crystal & symmetry & system & functional & remark & result \\
\hline
Ge2 Mg1 O5 & P-1 & germanium-on-magnesium antisite defect, at the allowed chemical potentials that minimize its formation energy & r²SCAN with HSE06 band edges & further charges may be stable & defect formation energy E^f for a mid-gap Fermi level 0.13 eV \\
roquesite (CuInS$_2$) & - & sulfur self-interstitial & DD-RSH-CAM & - & trap level E$_t$ − E$_v$ (+/0) 0.59 eV; trap depth E$_c$ − E$_t$ (+/0) 1.05 eV \\
ZrMo2O8 & C2/m & Zr on Mo's site, in the growth that favours it most & r²SCAN+rVV10 with HSE06 band edges & - & charge-state +4 formation energy (E$_F$ at the VB maximum) -1.92 eV; charge-state +3 formation energy (E$_F$ at the VB maximum) -0.52 eV; charge-state +2 formation energy (E$_F$ at the VB maximum) 0.95 eV \\
Fe1 K3 O9 Os2 & P-3m1 & - & r²SCAN+U & - & principal component of the electric field gradient at the osmium site -2.65 ×10²¹ V/m²; asymmetry parameter of the electric field gradient at Os 0.00; magnitude of the Os quadrupole coupling constant 55.2 MHz; highest Os NQR frequency 27.6 MHz \\